Computed values

formula	space group	functional	remark	result
CoInTeO6	P312	HSE	-	calculated smallest direct gap 3.83 eV; calculated Eg (with SOC) 3.40 eV
Rb3K2TlI6	C2/m	r2SCAN+rVV10	-	calculated smallest direct gap 3.94 eV; calculated Eg (with SOC) 3.51 eV
BaPm2PtO5	P4/mbm	r²SCAN	4f levels left out	calculated smallest direct gap 3.06 eV; calculated Eg (with SOC) 2.75 eV; calculated direct band gap with SOC 2.91 eV
RbMg2Cd2As3	R-3m	HSE	-	calculated smallest direct gap 0.85 eV; calculated Eg (with SOC) 0.77 eV
Ba3BiO3Cl3	Pnma	HSE	-	calculated smallest direct gap 5.14 eV; calculated Eg (with SOC) 4.98 eV; calculated direct band gap with SOC 5.00 eV
V2WO8	Cm	HSE	-	calculated smallest direct gap 3.00 eV; calculated Eg (with SOC) 2.67 eV; calculated direct band gap with SOC 3.00 eV
Cs2ThO3	C2/m	r²SCAN	-	calculated smallest direct gap 3.49 eV; calculated Eg (with SOC) 3.33 eV
double perovskite Ba2EuNbO6	Fm-3m	HSE	-	calculated smallest direct gap 3.92 eV